At the RPBE on r2SCAN geometries level, Na impurity in niobium mononitride in P-6m2 (rich limits set by the pure elements or spontaneous vacancies, ignoring other compounds) (remark: the same calculation in r2SCAN missed its lab check; a structure wasn't relaxed in its final electronic state; this route is in doubt) shows an equilibrium activation energy for diffusion by the Nb vacancy mechanism, relative to its most stable site (Nb-rich limit) of 5.04 eV and a Q (V_Nb mechanism, equilibrium, N-rich, from the most stable site) of 3.13 eV.
At the optB86b-vdW on r2SCAN geometries level, V impurity in niobium subnitride in P-31m (rich limits set by the pure elements or spontaneous vacancies, ignoring other compounds) (remark: the same calculation in r2SCAN missed its lab check) shows an equilibrium activation energy for diffusion by the Nb vacancy mechanism, relative to its most stable site (Nb-rich limit) of 5.90 eV and a Q (V_Nb mechanism, equilibrium, N-rich, from the most stable site) of 4.32 eV.